At the RPBE level, scandium impurity at the (10-11)[1-210] symmetric tilt boundary in hexagonal close-packed ruthenium (one solute atom per 0.66 nm²) (remark: the same calculation in r2SCAN missed its lab check) shows a lowest segregation energy, referenced to a substitutional site in bulk Ru (negative values favour segregation) of -0.46 eV.